## Sc₂AlN₃ (No. 164), -1.5% (0001) biaxial strain
r2SCAN results
V/N: 10.1 Å3/atom

## SnTiO₃ (No. 11), +1.2% (010) biaxial strain
rVV10 results
V/N: 15.2 Å3/atom